Simulation summary

rev-vdW-DF2//r²SCAN+rVV10 gives the reaction SiH4(g) → SiH3* + H* (dissociative adsorption) at two bonded surface atoms (bare Si and bare Si) on H-terminated Si(110) except at the reaction site (1.25 nm² slab cell) (remark: not checked against measurements) a binding energy before reaction (negative if bound) of -0.33 eV and an E(product) − E(separated reactants) of -2.13 eV.

HSE06 predicts that a N interstitial defect in baddeleyite (zirconium(IV) oxide) (charge -2, spin 1/2, about C1 symmetry, nucleus: O with 4 Zr at 2.09 to 2.87 Å, 2.42 Å from the atom with the most spin) (remark: this charge is never the stable one) has a ¹⁷O HFC principal value Aii (lowest in magnitude) of 0.92 MHz, an intermediate-magnitude principal value of the ¹⁷O hyperfine tensor of 2.25 MHz, a largest-magnitude principal value of the ¹⁷O hyperfine tensor of -6.79 MHz and a core contribution to the ¹⁷O Fermi contact term of 2.45 MHz.

LAK predicts that interstitial O in a stack of monoclinic HfO2(010) between W(110) electrodes (1.6 Å from the electrode's outer plane at interface 2, 9.4×10¹³ per cm²) (remark: one site in one model; only its sign was checked against measurements) has a change in electron barrier height, ΔΦB,n (positive = higher EWF) of 0.05 eV.

HSE06 gives La5Ru3Al2 (I213) (r2SCAN structure) a ballistic conductance per unit area across the (001) plane of 0.223 ×10¹⁵ S/m², a ballistic conductance per unit area across the (110) plane of 0.222 ×10¹⁵ S/m² and a ballistic conductance per unit area across the (111) plane of 0.222 ×10¹⁵ S/m².

r²SCAN molecular dynamics gives the Si recoil in SiO2 (silicon(IV) oxide) (α-quartz structure, bonded to 4 O, 180-atom cell at 0 K, kicked about 3° off the line of one of its bonds, away from that neighbour, 66° from pointing at a bonded neighbour, 68° from the c axis, on a line that passes 1.4 Å from the Si atom 4.7 Å ahead, one trajectory after a recoil of 39.1 eV) a t(E_pot,max) of 133.0 fs, a recoil atom displacement at peak potential energy of 5.07 angstrom, a d_min(O–O) reached in the cell of 2.19 angstrom, a minimum O–Si distance reached in the cell of 1.40 angstrom and a d_min(Si–Si) reached in the cell of 1.92 angstrom.

optB88-vdW//rev-vdW-DF2 predicts that H2O on Ni/Si-terminated NiSi(111) (remark: the same calculation in rev-vdW-DF2 missed its lab check) has an adsorbate binding energy (negative = attractive) of -0.56 eV.

LAK on r²SCAN geometries gives a Ga atom (bonded to 4 O; 3.89 Å from the defect) at an O vacancy (charge 0; the missing O was bonded to 2 In, 1 Ga and 1 Zn; nearest metals Ga at 1.7 Å, In at 2.0 Å, In at 2.2 Å, Zn at 2.2 Å and Zn at 3.1 Å) in a-InGaZnO (In:Ga:Zn = 2:1:1) (remark: such values missed their lab check; a learned potential made the glass; it may ionize in a larger cell) a quadrupole interaction constant C_Q of the ⁷¹Ga nucleus of -19.9 MHz.

HSE06 gives wurtzite GaN with Zn on 25% of the cation sites and Nb on 12.5% of the cation sites (stress-free, one quasi-random Ga30Zn12Nb6N48 cell) (remark: not checked against measurements) a static dielectric constant in the c-plane, strain-clamped of 11.24 and a c-axis static dielectric constant, strain-clamped of 13.56.

PBEsol predicts that a 180° wall with an (100) wall plane in the polar o-phase (Pca2_1) of HfO2 (with the tetragonal pattern kept and the polar layers in register) (remark: not checked against measurements) has a domain wall energy per unit area of 239.3 mJ/m², a barrier for the whole wall to move one step with oxygen crossing the cation plane of 902.6 mJ/m² and a polarisation change across the domain wall, with oxygen crossing the cation plane of 135.6 μC/cm².

optB88-vdW//rev-vdW-DF2 predicts that the CH3Cl/Rh(111) adsorption system (remark: the same calculation in rev-vdW-DF2 missed its lab check on binding energies) has a ΔG of adsorption at 200 °C and a pressure of 10 Pa, harmonic adsorbate model of 0.46 eV, a ΔG of adsorption at 300 °C and a pressure of 10 Pa, harmonic adsorbate model of 0.67 eV and a ΔG of adsorption at 400 °C and a pressure of 10 Pa, harmonic adsorbate model of 0.88 eV.

r²SCAN predicts that InGaZnO4:Ge (R3m) at a doping concentration of 7.7×10²⁰ cm⁻³ (6.25% of Ga replaced) (host crystal with unmixed Ga and Zn layers at its undoped r2SCAN lattice constants, regularly spaced neutral dopants, without spin-orbit effects) (remark: the same calculation in HSE06 missed its lab check) has a Fermi energy measured from the top of the valence band of 2.696 eV, a blue shift of the absorption edge of 0.955 eV, an optical (conductivity) effective mass of electrons of 0.387 m_0 and an unscreened plasma energy ħω_p of 1.65 eV.

HSE06 on r²SCAN+rVV10 geometries predicts that Hf0.5Zr0.5O2:Ga (6.25 cat%) in the monoclinic P21/c phase with compensating V_O on 1.56% of sites (in-plane lattice fixed to the polar phase's (001) plane at -3% biaxial strain, most stable orientation of this phase, one Hf15Zr15Ga2O63 special quasirandom structure) (remark: not checked against measurements) has an energy relative to the polar orthorhombic Pca2_1 film of -53.7 meV per formula unit.

r²SCAN gives an O atom (of a hydroxyl; neighbours In at 2.19 Å (which has 6 O), In at 2.19 Å (7 O), In at 2.40 Å (6 O); H at 0.971 Å; 0.97 Å from the defect) at interstitial H (charge -1; as a hydroxyl; nearest metals Ga at 2.4 Å, In at 2.4 Å, Zn at 2.6 Å, In at 2.8 Å and In at 3.1 Å) in a-InGaZnO (In:Ga:Zn = 10:1:1) (remark: such values missed their lab check; a learned potential made the glass; metals trap two of the electrons, and in HSE06 such forms are almost never as stable as charge +1; includes a lasting rearrangement of the glass) a ¹⁷O NMR quadrupolar coupling parameter C_Q of -6.35 MHz and a quadrupole asymmetry parameter η of 0.18.

CCSD(T) with measured sublimation enthalpies predicts that the reaction MoCl4(g) + CH3OH(g) → Mo(s) + CO(g) + 4 HCl(g) has an enthalpy of reaction at 298 K of 0.31 eV.

optB88-vdW//r²SCAN+rVV10 gives the reaction N-H* + HfCl4 → N-HfCl3* + HCl at a full inhibitor layer of CF3COOH (bound by CF3COOH + NH2* → C2O2F3* + NH3; 3.4 per nm²) on non-crystalline Si3N4 with 4.3 surface NH2 and 4.3 surface NH per square nanometer (lateral cell area: 1.16 nm²) (remark: not checked against measurements; from a constrained structure, not a true saddle; its edge-sharing tetrahedra may be unusually reactive; one patch of a glass that a learned potential made; the slab has a lower form) a saddle-point energy relative to the isolated reactants of 0.35 eV, a reaction barrier from the adsorbed state of 1.35 eV and a transition-state energy difference between the inhibited and uninhibited surfaces (inhibited − uninhibited, each at its best site) of 1.57 eV.

r²SCAN on PBEsol geometries gives randomly placed Si vacancies in PdSi (Pnma) (6.2 per 100 lattice sites, or 12% of the Si sites) (remark: a cell changed shape, which a film might not allow) an estimated relative weight of Si states in the Fermi-level PDOS of 22 % and an estimated relative weight of Pd states in the Fermi-level PDOS of 78 %.

r²SCAN predicts that an O atom (bonded to 2 In and 1 Ga; 3.10 Å from the defect) at an O vacancy holding two H (charge 0; as two H on metals; the missing O was bonded to 3 Ga; nearest metals Ga at 1.6 Å, Ga at 2.1 Å, Ga at 2.8 Å, Ga at 2.9 Å and Zn at 3.3 Å) in InGaZnO4 (amorphous, quench rate = 3 K/ps) (remark: such values missed their lab check; a learned potential made the glass; includes a lasting rearrangement of the glass) has a ¹⁷O NMR quadrupolar coupling parameter C_Q of -5.31 MHz and a quadrupole asymmetry parameter η of 0.59.

ωB97X-D3(BJ) gives the reactant complex of the gas-phase ligand exchange Rh(cod)Cp + AlH3 → RhH(cod) + AlH2Cp (singlet; cod: 1,5-cyclooctadiene) an entropy difference ΔS vs. free reactants (298 K, 1 bar) of -166.9 J/(mol K), a Rh–Al distance for the extra bond between the two reactants of 2.76 angstrom, an order of the additional rhodium-aluminum bond between the two reacting species from Mayer analysis of 0.31 and a sum of Hirshfeld charges on the atoms of the first reactant of 0.37 e.

r²SCAN+rVV10 gives one NH3 molecule in organosilicate glass (SiCOH) with CH3/Si = 2/3 (Si27C18O45H54 model) (closest guest–host pair H···H at 2.08 Å, in one cell's bottleneck centred 1.74 Å from the nearest atom of the glass without the guest) (remark: the glass is a bond-switching model; a lower path may be missing; the top is approximate, as no saddle converged) a site-to-site jump distance across the barrier of 5.4 angstrom, a largest net atomic displacement in the glass network on barrier crossing of 0.8 angstrom, an Em of that single hop from its higher-energy site (coarser settings) of 0.35 eV and an energy barrier for that single jump from its lower-energy side at coarser settings of 0.60 eV.

RPBE gives Sn on Co's site in B20 CoSi (P213) (remark: not checked against measurements) a relaxation volume ΔV_rel of 16.2 Å^3, a slope of the defect formation energy versus biaxial strain in the (001) plane (tensile positive) of -253 meV/% and a dE_f/dε (uniaxial stress ∥ [100], tensile ε > 0) of -91 meV/%.

harmonic transition-state theory on r²SCAN+rVV10//rev-vdW-DF2 predicts that the decomposition Pt(CH3)* → Pt(CH2)* + H* over Si-terminated PtSi(011), indexed with b < a < c (remark: the same calculation in rev-vdW-DF2 missed its lab check on barriers; the barrier may be too low, as DFT didn't follow the whole path) has a log10 of the rate constant of the forward reaction in s⁻¹ at 200 °C of 4.7, a log10 of the rate constant of the forward reaction in s⁻¹ at 300 °C of 6.0, a log10 of the rate constant of the forward reaction in s⁻¹ at 400 °C of 6.9 and a lg(k_rev/s⁻¹) at 300 °C, site-normalised, unit coverages of 5.9.

ωB97M-V//ωB97X-D3(BJ) predicts that the dissociative attachment process e + AcOH → H⁻ + OAc in the gas phase (parent molecule: acetic acid) (remark: not checked against measurements) has a thermodynamic threshold (T = 0 K) of 3.91 eV.

PBEsol ΔSCF on r²SCAN geometries predicts that an Al-site vacancy complexed with a S atom occupying a N lattice site in wurtzite aluminium nitride (charge -2, atom: N with 3 Al at 1.78 to 1.80 Å, 2.1 Å from the defect) (remark: such values missed their lab check) has a N 1s BE shift vs. pristine crystal of -2.54 eV.

HSE06 on r²SCAN geometries predicts that bismuth-doped Si3Ge (P-4m2) with [Bi_Si] = 1.5×10²¹ cm⁻³ (4.17% of that sublattice) (ordered alloy, periodic array of neutral dopants, site beside 2 Si and 2 Ge, at the undoped r2SCAN lattice, site symmetry mm2, no spin-orbit coupling) (remark: not checked against measurements; another form is close in energy, and other methods may prefer it) has an energy of the conduction valley at 0.33 of the way from Γ to Z relative to the band edge (undoped host) of 0.180 eV and a change on doping in the energy of the conduction valley at 0.33 of the way from Γ to Z relative to the band edge of -0.087 eV.

r²SCAN gives interstitial F in TaN (P-62m) (most stable site, F next to 4 Ta and 6 N, F taken from F2 gas) (remark: not checked against measurements) a solution energy E_sol excluding zero-point energy of -1.15 eV and a solution energy E_sol including zero-point energy of -1.09 eV.

harmonic transition-state theory on optB88-vdW//rev-vdW-DF2 predicts that the conversion of adsorbed NH2 and adsorbed oxygen into adsorbed NH and adsorbed OH on Ru(10-11) (remark: the same calculation in rev-vdW-DF2 missed its lab check on barriers; the barrier may be too low, as DFT didn't follow the whole path) has a lg(kf/s⁻¹) at 200 °C, site-normalised, unit coverages of 4.2, a lg(kf/s⁻¹) at 300 °C, site-normalised, unit coverages of 5.7, a lg(kf/s⁻¹) at 400 °C, site-normalised, unit coverages of 6.7 and a lg(k_rev/s⁻¹) at 300 °C, site-normalised, unit coverages of 5.2.

HSE06 on r²SCAN+rVV10 geometries gives polar orthorhombic (Pca21) ZrO2 with Zn on 6.25% of the cation sites and compensating vacancies on 3.12% of the O sites (stress-free, one quasi-random Zr30Zn2O62 cell, uniform polarization reversal with the polar and spacer layers swapping roles) (remark: not checked against measurements) a ferroelectric switching barrier of 26.4 meV per formula unit.

rev-vdW-DF2 gives N adatom on the Ir(111) surface with an initial C areal density of 3.9 nm⁻² (simulation cell of 1.03 nm² in the surface plane) (remark: the search may have missed a lower arrangement of the layer) a d(N_ads–Ir_surf), shortest of 1.97 angstrom.

r²SCAN gives wurtzite-structure AlN containing 8.33 at.% indium and 8.33 at.% lanthanum relative to total cations (σ = 0, monodomain, single SQS configuration, Al40In4La4N48) (remark: the same calculation in r2SCAN+rVV10 missed its lab check) a piezoelectric charge coefficient (d33) of 6.1 pm/V, a piezoelectric charge coefficient (d31) of -2.6 pm/V, a piezoelectric charge coefficient (d15) of -5.1 pm/V and a clamped-film piezoelectric coefficient d33,f along c of 4.36 pm/V.

r²SCAN on r²SCAN+rVV10 geometries gives a C atom (in C2H5O; bonded to 2 H, O and C) of reacted Si(OEt)4 (split into C6H15O3Si (on W) and C2H5O (on W)) on pristine W(110) (coverage 0.88 × 10¹⁴ cm⁻²) (remark: other products may be lower) a net Bader charge of the carbon atom in the ground state of 0.53 e, an atoms-in-molecules (AIM) charge on C with the core vacancy present and its charge counted of -0.55 e and a ΔN_Bader of the adsorbate (core-hole state minus ground state, overestimates charge transfer) of 0.54.

ωB97M-V/SMD//B3LYP-D4 gives the fifth transition state in the aqueous oxidation of the Ge-Ge bond of GeF3-GeH3 (a cluster model of germanium) by HO2⁻ (3 further explicit waters, etchant at 1 mol/L, multistep oxidation; at this point: Ge-O forms and Ge-O breaks) (remark: the vibrations don't confirm a saddle) a WBI(Ge–Ge_leaving) of 0.90, an IAO-derived charge of the germanium center of 1.43 e, an IAO-derived partial atomic charge on the Ge being displaced of 0.34 e and a Wiberg index for the partially formed Ge-O bond of 0.17.

r²SCAN ΔSCF gives the metal atom (of those within 4 Å) whose 1s level changes most at an O vacancy (charge +2) in a-InGaZnO (In:Ga:Zn = 4:2:3) (remark: not checked against measurements; a learned potential made the glass; without the cell's charged background, about 0.2 eV higher per unit of positive charge; some sites aren't minima in HSE06; some sites include a lasting rearrangement of the glass) an average Zn 2p binding energy shift for 11 sites occupied by Zn, with respect to the Zn average in the defect-free film of 0.48 eV, a Zn 2p XPS binding-energy shift from the element's average in the defect-free film (lowest of 11 sites occupied by Zn) of -0.22 eV, a highest zinc 2p binding-energy shift among the 11 sites occupied by zinc, with that element's mean in the defect-free film taken as zero of 1.10 eV, a mean Zn 2p core-level binding-energy shift over the 3 sites bonded to 3 O (relative to the Zn mean in the defect-free film) of 0.61 eV and a mean Zn 2p core-level binding-energy shift over the 8 sites bonded to 4 O (relative to the Zn mean in the defect-free film) of 0.43 eV.